Calculated properties

* titanium molybdenum sulfide (TiMoS4) (P-6m2): GFN1-xTB (tight binding) (remark: doubtful: it relaxed to a cell whose proportions differ from the given one's by over 8%) minimum optical phonon frequency ω_min at the Γ point (imaginary modes negative) 18.47 cm-1
* Sc2Te3, sheet, -2% uniaxial strain along a shortest lattice vector: PBE minimum optical phonon frequency ω_min at the Γ point (imaginary modes negative) 44.11 cm-1
* NiAs-type SnCu, under uniaxial strain of -3% in the [0001] direction: LDA minimum optical phonon frequency ω_min at the Γ point (imaginary modes negative) 131.8 cm-1
* CrB-type nickel monoboride: PET-MAD-S 1.6 (machine-learned potential) minimum optical phonon frequency ω_min at the Γ point (imaginary modes negative) 187.9 cm-1
* MgIn2GeO6 (R3): SevenNet-l3i5 (machine-learned potential) minimum optical phonon frequency ω_min at the Γ point (imaginary modes negative) 134.4 cm-1
* Ge3Si (C2/m): r2SCAN minimum optical phonon frequency ω_min at the Γ point (imaginary modes negative) 68.91 cm-1
* 4H-ZnS (P63mc): PBE+D3(BJ) minimum optical phonon frequency ω_min at the Γ point (imaginary modes negative) 58.08 cm-1
* wurtzite CdS (P63mc), +2.25% shear strain between [11-20] and [0001]: PBE+D3(BJ) minimum optical phonon frequency ω_min at the Γ point (imaginary modes negative) 36.59 cm-1
* tungsten zirconium silicide (WZrSi2) (Pmc2_1): SevenNet-0 (machine-learned potential) minimum optical phonon frequency ω_min at the Γ point (imaginary modes negative) 86.89 cm-1
* CuAl (P4/mmm), on the lattice of TiAl: PBE+rVV10L minimum optical phonon frequency ω_min at the Γ point (imaginary modes negative) 110.2 cm-1
* B20 RuGe (P213), +1.5% biaxial strain in the (001) plane: PBEsol minimum optical phonon frequency ω_min at the Γ point (imaginary modes negative) 112.2 cm-1
* orthorhombic lead dichloride: PBEsol minimum optical phonon frequency ω_min at the Γ point (imaginary modes negative) 23.81 cm-1, mean electronic dielectric constant ε_∞ 5.207, n_avg (long-wavelength limit, mean over directions) 2.282; vs experiment: electronic permittivity = 4.5 (square of refractive index), refractive index = 2.217 (cotunnite, at 589 nm, natural mineral)
* ordered Sn0.125Si0.375Ge0.5 (P-4m2), under uniaxial strain of +0.8% in the [001] direction: GFN1-xTB (tight binding) minimum optical phonon frequency ω_min at the Γ point (imaginary modes negative) 41.41 cm-1
* tantalum niobium carbide (Ta2NbC3) (P-62m): PET-OMat-S (machine-learned potential) minimum optical phonon frequency ω_min at the Γ point (imaginary modes negative) 117.3 cm-1
* ordered AlSe0.5S0.5 (P6_3mc): PET-OMat-S+D3(BJ) (machine-learned potential) minimum optical phonon frequency ω_min at the Γ point (imaginary modes negative) 24.48 cm-1
* LiCaP (P-62m), +1% biaxial strain in the (0001) plane: PBEsol minimum optical phonon frequency ω_min at the Γ point (imaginary modes negative) 147.4 cm-1
* cadmium zinc telluride (Cd2ZnTe3) (I-4m2), under uniaxial strain of -3% in the [001] direction: bond-order (force field) minimum optical phonon frequency ω_min at the Γ point (imaginary modes negative) 60.80 cm-1
* KMoS2 (P-1): SevenNet-l3i5 (machine-learned potential) (remark: doubtful) minimum optical phonon frequency ω_min at the Γ point (imaginary modes negative) 51.26 cm-1
* Ga3AlN2P2 (Cmm2), +3.6% biaxial strain in the (001) plane: MACE-MPA-0 (machine-learned potential) minimum optical phonon frequency ω_min at the Γ point (imaginary modes negative) 103.0 cm-1
* ordered Cd0.5Hg0.5S0.5Se0.5 (R3m), under uniaxial strain of +2.4% in the [0001] direction: PBEsol minimum optical phonon frequency ω_min at the Γ point (imaginary modes negative) 29.14 cm-1
* Co-Ni-Ag compound Co3Ni4Ag (P2/m): SevenNet-0 (machine-learned potential) minimum optical phonon frequency ω_min at the Γ point (imaginary modes negative) 87.64 cm-1
* scandium gallium oxide (ScGa3O6) (R3): SevenNet-l3i5 (machine-learned potential) minimum optical phonon frequency ω_min at the Γ point (imaginary modes negative) 145.2 cm-1
* Mo-Cu compound MoCu5 (R-3c): MACE-MPA-0 (machine-learned potential) minimum optical phonon frequency ω_min at the Γ point (imaginary modes negative) 66.12 cm-1
* InBNSb (P3m1), +2.4% biaxial strain in the (0001) plane, other dimensions held: r2SCAN minimum optical phonon frequency ω_min at the Γ point (imaginary modes negative) 64.84 cm-1